Simulation summary

With r²SCAN, we obtain for the Si(As)–Se(As) center in zinc-blende GaAs (defect charge of 0) (remark: such values missed their lab check, which had only other elements; one k-point can split like atoms by about 0.3 eV) a ΔE_B(Ga 2p) w.r.t. perfect bulk (initial-state approx., 1 atom, 1.5 Å from defect center) of -0.08 eV, a Ga 2p core-electron binding energy shift ΔCEBE referenced to defect-free bulk (initial-state model, mean of 2 atoms at a distance of 3.1 Å from the defect centre) of -0.48 eV, a Ga 2p core-electron binding energy shift ΔCEBE referenced to defect-free bulk (initial-state model, mean of 2 atoms at a distance of 3.2 Å from the defect centre) of 0.41 eV, a ΔE_B(Ga 2p) w.r.t. perfect bulk (initial-state approx., 1 atom, 4.2 Å from defect center) of -0.48 eV and a ΔE_B(Ga 2p) w.r.t. perfect bulk (initial-state approx., 1 atom, 4.3 Å from defect center) of 0.42 eV.
Calculations on a vacancy of Ga next to a vacancy of Sb in zinc-blende GaSb [F-43m] (charge -2) with r²SCAN (remark: such values missed their lab check, which had only other elements; one k-point can split like atoms by about 0.3 eV) yield a Ga 2p core-electron binding energy shift ΔCEBE referenced to defect-free bulk (initial-state model, mean of 3 atoms at a distance of 5.3 Å from the defect centre) of -0.49 eV.
Calculations on O on P's site next to interstitial H in zinc-blende GaP [F-43m] (charge +2) with r²SCAN (remark: such values missed their lab check, which had only other elements; one k-point can split like atoms by about 0.3 eV) yield a gallium 2p initial-state chemical shift in binding energy, referenced to the perfect lattice and averaged over the 2 atoms in the higher-valued of 2 distinct sets lying 3.8 Å from the centre of the defect of 0.54 eV, a P 2p core-electron binding energy shift ΔCEBE referenced to defect-free bulk (initial-state model, mean of 2 atoms at a distance of 3.8 Å from the defect centre) of 0.61 eV, a P 2p core-electron binding energy shift ΔCEBE referenced to defect-free bulk (initial-state model, mean of 2 atoms at a distance of 3.9 Å from the defect centre) of 0.53 eV, a P 2p core-electron binding energy shift ΔCEBE referenced to defect-free bulk (initial-state model, mean of 2 atoms at a distance of 4.1 Å from the defect centre) of 0.73 eV and a ΔE_B(P 2p) w.r.t. perfect bulk (initial-state approx., 1 atom, 4.7 Å from defect center) of 0.72 eV.
Calculations on the Ga(i)–In(Ga) center in wurtzite GaN [P63mc, No. 186] (defect charge of +1) with r²SCAN (remark: such values missed their lab check, which had only other elements) yield a ΔE_B(Ga 2p) w.r.t. perfect bulk (initial-state approx., 1 atom, 3.9 Å from defect center) of 0.91 eV.